Computed values

According to PBEsol+DMFT at 600 K with a fixed double counting, Ti4Cr2Ge5 in Ibam has a magnetic ions' share of the states at the poorer edge of the gap by DMFT, taken as 0 if there is no gap or a wide band sets it of 0.00 %.
According to r2SCAN, the (102) surface of MgCdGe2P4 in #82 has a surface energy of 0.8 J/m².
At the r2SCAN level, the (10-10) surface of Mn2Fe7 in P-3m1 shows a surface energy of 2.2 J/m².
According to r2SCAN, HfTiC2 in I41/amd has a shear modulus of 186 GPa and a Young's modulus of 447 GPa.
According to r2SCAN+U, the (10-11) surface of PbMn2O6 in P-31m has a surface energy of 1.2 J/m².
According to r2SCAN+rVV10, SrPdGe3 in #107 has a volume of 20 Å³ per atom.
According to r2SCAN, MnCoAl2 in #139 has a formation energy of -0.4 eV per atom.
At the r2SCAN+rVV10 level, NaCuS2 in #58 shows a volume of 19 Å³ per atom.